Calculated properties

Crystal  Space group  System  Functional  Result  experimental value
MgZnO2(11-20) slab  R-3m  d_slab = 7.6 Å  PBE  CBM depth below vacuum 4.12 eV  -
3R-NbSe2  R3m  -  rev-vdW-DF2  mean Fermi speed 2.399 10⁵ m/s  -
Al3P2As  P3m1  Sb substituting for P (site 4 of 4), 1 in 16  PET-MAD-S 1.6 (machine-learned potential)  substitutional energy 1.50 eV  -
α-quartz SiO2(0001) slab  P3_121  d_slab = 9.1 Å  HSE06@PBE  ionization potential 9.73 eV  SiO2 (amorphous): ionisation energy 9.4 eV
LuLa(11-20) slab  P-6m2  d_slab = 10.6 Å  r²SCAN  E_vac − E_F 2.80 eV  -
SnPtS2Se2  Pm  P_Se (next to 2 Pt and 1 Sn), 1 out of 8  PET-MAD-S 1.6+D3(BJ) (machine-learned potential)  substitutional energy 0.97 eV  -
Ga4AlAsP2Sb2  Cm  -  PBE  conduction-band effective mass 0.04 m0  -
CuBiOTe(100) slab  P4/nmm  d_slab = 8.0 Å  PBE  CBM depth below vacuum 3.61 eV  -